Simulation summary

* Sc4As3Te [Cmmm]: hybrid DFT (HSE06) density of states within about 0.4 eV of the Fermi energy 0.244 states/eV per atom, shear modulus (VRH average) 58.61 GPa, Young's modulus (Voigt–Reuss–Hill average) 143.8 GPa, maximum phonon frequency at Γ (simulation cell) 285.4 1/cm, Poisson's ratio (Voigt–Reuss–Hill average) 0.227, longitudinal sound speed in the polycrystalline material 5.681 km/s
* Zr6PtBi2 [P-62m]: DFT (r2SCAN) density of states within about 0.4 eV of the Fermi energy 0.670 states/eV per atom, maximum phonon frequency at Γ (simulation cell) 214.2 1/cm
* LaAl3 [R-3m]: hybrid DFT (HSE06) density of states within about 0.4 eV of the Fermi energy 0.298 states/eV per atom
* Sc3CoNiPt [I4/mmm]: DFT (r2SCAN) density of states within about 0.4 eV of the Fermi energy 0.491 states/eV per atom, near-EF spin polarization 17.54 %, largest on-site spin moment 1.380 μB
* L10 PtMn: rev-vdW-DF2+SOC (remark: doubtful: the run may have ended in a false, metastable or unconverged electronic or spin state) density of states within about 0.4 eV of the Fermi energy 0.605 states/eV per atom, largest on-site spin moment 3.580 μB [lab value: ordered moment = 4.3 μB (for Mn, atomically ordered)]
* Ti3RuCoCu [P4mm]: WC density of states within about 0.4 eV of the Fermi energy 0.944 states/eV per atom
* Ru3TiAl2 [P-3m1]: hybrid DFT (HSE06) density of states within about 0.4 eV of the Fermi energy 0.429 states/eV per atom
* HfPt4Se9Te [P3m1], +2.4% biaxial strain in the (0001) plane, other dimensions held: rMS-RPBEl density of states within about 0.4 eV of the Fermi energy 0.229 states/eV per atom
* CoRh3O8 [R-3m]: r2SCAN+rVV10 density of states within about 0.4 eV of the Fermi energy 0.704 states/eV per atom, near-EF spin polarization -26.49 %, largest on-site spin moment 0.507 μB
* Bi2Te2SeS [P-1], on the lattice of Sb2Te2SeS: rev-vdW-DF2 density of states within about 0.4 eV of the Fermi energy 0.494 states/eV per atom
* Pt2AgB [Cmmm]: DFT-PBEsol density of states within about 0.4 eV of the Fermi energy 0.353 states/eV per atom, maximum phonon frequency at Γ (simulation cell) 723.5 1/cm
* MnCoB [Ima2]: DFT (r2SCAN) density of states within about 0.4 eV of the Fermi energy 0.484 states/eV per atom, near-EF spin polarization 1.02 %, maximum phonon frequency at Γ (simulation cell) 587.2 1/cm, largest on-site spin moment 2.902 μB
* Cd3Mn3Se4Te2 [P3m1]: DFT-PBEsol (remark: not the ground state) density of states within about 0.4 eV of the Fermi energy 0.307 states/eV per atom, near-EF spin polarization -73.25 %, largest on-site spin moment 4.351 μB
* Sn4PbGeSi2 [I-4]: GAM density of states within about 0.4 eV of the Fermi energy 0.100 states/eV per atom
* Ca4RuIrRh2N4 [Fmmm]: DFT-PBEsol density of states within about 0.4 eV of the Fermi energy 0.443 states/eV per atom, shear modulus (VRH average) 61.20 GPa, Young's modulus (Voigt–Reuss–Hill average) 157.0 GPa, maximum phonon frequency at Γ (simulation cell) 831.8 1/cm, ΔH_mix relative to Ca2IrRhN2 (Pmmm) and Ca2RuRhN2 (Pmmm) -2.027 meV atom⁻¹, Poisson's ratio (Voigt–Reuss–Hill average) 0.282
* Cd7STe6 [R-3m]: r2SCAN+rVV10+SOC (remark: doubtful) density of states within about 0.4 eV of the Fermi energy 0.329 states/eV per atom
* AgCuGa4 [P4/mmm]: rev-vdW-DF2 density of states within about 0.4 eV of the Fermi energy 0.322 states/eV per atom
* Cd2AgAu5 [I4/mmm]: hybrid DFT (HSE06) density of states within about 0.4 eV of the Fermi energy 0.242 states/eV per atom, maximum phonon frequency at Γ (simulation cell) 148.9 1/cm
* Ti2CoGa3 [P4/mmm]: DFT-PBEsol density of states within about 0.4 eV of the Fermi energy 0.733 states/eV per atom, near-EF spin polarization -4.36 %, maximum phonon frequency at Γ (simulation cell) 303.7 1/cm, largest on-site spin moment 0.378 μB
* Ca3MgSc2Ag6 [I4mm]: DFT (r2SCAN) density of states within about 0.4 eV of the Fermi energy 0.620 states/eV per atom, maximum phonon frequency at Γ (simulation cell) 214.4 1/cm, ΔH_mix relative to Ca2ScAg3 (P4/mmm) and Mg2ScAg3 (P4/mmm) 10.39 meV atom⁻¹
* V3Mo2 [Fmmm]: vdW-DF-cx density of states within about 0.4 eV of the Fermi energy 1.058 states/eV per atom
* MgTa3B8 [P6/mmm]: DFT-PBEsol density of states within about 0.4 eV of the Fermi energy 0.242 states/eV per atom, shear modulus (VRH average) 199.1 GPa, Young's modulus (Voigt–Reuss–Hill average) 471.6 GPa, elastic stiffness constant C11 599.1 GPa, elastic stiffness constant C12 83.99 GPa, elastic stiffness constant C13 124.6 GPa
* La6Te4SO [C2/m]: MS-PBEl density of states within about 0.4 eV of the Fermi energy 0.558 states/eV per atom
* RuNiP [F-43m]: BEEF-vdW density of states within about 0.4 eV of the Fermi energy 0.562 states/eV per atom
* TaTi3S4Se4 [P3m1]: DFT-PBEsol density of states within about 0.4 eV of the Fermi energy 0.591 states/eV per atom
* Sn7Ge4Si [P3m1], +2.4% biaxial strain in the (0001) plane: v2-sregTM density of states within about 0.4 eV of the Fermi energy 0.113 states/eV per atom
* HfTi2S3Se2Te [Cm]: r2SCAN+SOC density of states within about 0.4 eV of the Fermi energy 0.297 states/eV per atom
* Mg3Sc6Hf2Ti [Cmmm]: optB86b-vdW density of states within about 0.4 eV of the Fermi energy 1.121 states/eV per atom
* La2NiPd3As4 [C222]: DFT (r2SCAN) density of states within about 0.4 eV of the Fermi energy 0.372 states/eV per atom, maximum phonon frequency at Γ (simulation cell) 217.6 1/cm, ΔH_mix relative to LaNi2As2 (I4/mmm) and LaPd2As2 (I4/mmm) 16.08 meV atom⁻¹
* Ti2Co3NiAl6 [I4mm]: DFT (r2SCAN) density of states within about 0.4 eV of the Fermi energy 0.578 states/eV per atom
* Ca2Fe4B4ON [Cmmm]: PBEsol+SOC density of states within about 0.4 eV of the Fermi energy 0.445 states/eV per atom, largest on-site spin moment 1.378 μB, maximum on-site orbital magnetic moment (absolute value) 0.027 μB
* Y6AlGaN2 [Fm-3m]: DFT (LDA) density of states within about 0.4 eV of the Fermi energy 0.362 states/eV per atom